formula & symmetry & system & method & result \\
\hline
NiPd2Pt5Si8 & Pm & +2.4% uniaxial strain along [010] & DFT (PBE) & d_max from Pt to its first coordination shell 2.952 Å; average lateral strain -0.778 % \\
PdPtCo2 & Cmmm & - & DFT (PBE) & d_max from Pt to its first coordination shell 2.683 Å \\
PtNiPd2Ge4 & Pm & -2.4% biaxial strain in the (001) plane & DFT (PBEsol) & d_max from Pt to its first coordination shell 2.975 Å; out-of-plane strain ε_⊥ for the (001) orientation 3.011 % \\
Pt3TiSi4 & Pm & +3% biaxial strain in the (001) plane & DFT (PBE) & d_max from Pt to its first coordination shell 3.028 Å; out-of-plane strain ε_⊥ for the (001) orientation -3.067 % \\
PtHfSe4 & P2/m & +0.8% biaxial strain in the (100) plane & PBE+D3(BJ) & d_max from Pt to its first coordination shell 2.582 Å; out-of-plane strain ε_⊥ for the (100) orientation -0.751 % \\
Ni3Pt3Fe2 & Cmmm & -1.5% uniaxial strain along [010] & DFT (PBE) & d_max from Pt to its first coordination shell 2.706 Å; average lateral strain 0.572 % \\
InPtZn & Imma & - & DFT (PBEsol) & d_max from Pt to its first coordination shell 3.071 Å \\
PdPtGe & Pm & -0.8% biaxial strain in the (010) plane & DFT (PBE) & d_max from Pt to its first coordination shell 2.997 Å; out-of-plane strain ε_⊥ for the (010) orientation 1.459 % \\
PtRu2Pd3Si3 & Amm2 & +1% biaxial strain in the (001) plane & DFT (PBEsol) & d_max from Pt to its first coordination shell 2.957 Å; out-of-plane strain ε_⊥ for the (001) orientation -1.357 % \\
Zn4PtFeMn2 & Pmmm & -1% uniaxial strain along [100] & DFT (PBEsol) & d_max from Pt to its first coordination shell 2.677 Å; average lateral strain 0.322 % \\
NiPtSi2 & Pmn2_1 & -1% uniaxial strain along [010] & DFT (PBEsol) & d_max from Pt to its first coordination shell 2.802 Å; average lateral strain 0.369 % \\
ZnAgPt2 & Pmmm & +1% biaxial strain in the (100) plane & DFT (PBEsol) & d_max from Pt to its first coordination shell 3.085 Å; out-of-plane strain ε_⊥ for the (100) orientation -0.895 % \\
PtCo2Fe3 & P2/m & +0.75% biaxial strain in the (001) plane & DFT (PBE) & d_max from Pt to its first coordination shell 2.701 Å; out-of-plane strain ε_⊥ for the (001) orientation -0.610 % \\
Ag2Pt3Ru5 & Cmmm & - & DFT (PBE) & d_max from Pt to its first coordination shell 2.820 Å \\
Ni3PtSi4 & Pm & -3% uniaxial strain along [010] & DFT (PBE) & d_max from Pt to its first coordination shell 2.800 Å; average lateral strain 1.245 % \\
Ni3PtGeSi3 & Pm & +1% biaxial strain in the (001) plane & DFT (PBEsol) & d_max from Pt to its first coordination shell 2.812 Å; out-of-plane strain ε_⊥ for the (001) orientation -1.081 % \\